Computed values

Formula	System	Theory	Result
the transition state of the gas-phase ligand exchange BHBr2 + SiH4 → BH2Br + SiH3Br	singlet path	ωB97X-D3(BJ)	Si-Br distance (forming bond) 2.50 Å; Si-Br Mayer bond order (forming bond) 0.61
gas-phase conversion of SiBr(NH$_{2}$)$_{3}$ to Si(NH$_{2}$)$_{4}$ via protonolysis by NH$_{3}$ with release of HBr	-	ωB97X-D3(BJ)	Si-Br distance (reacting bond in the first reactant) 2.24 Å; Si-Br Mayer bond order (reacting bond in the first reactant) 1.05; Hirshfeld charge on the Si in the first reactant 0.43 e; H-N distance (reacting bond in the second reactant) 1.01 Å; H-N Mayer bond order (reacting bond in the second reactant) 1.00